Simulation summary

α-In2Se3-type monolayer of In2SSe2 (S-In-Se-In-Se from the bottom), energy zero: polar form, fourfold metal down, structure: polarization reversed, lattice relaxed for this structure by GGA-PBEsol (remark: not checked against measurements) => relative energy (polar phase set to zero) 8.24 meV per 5-atom cell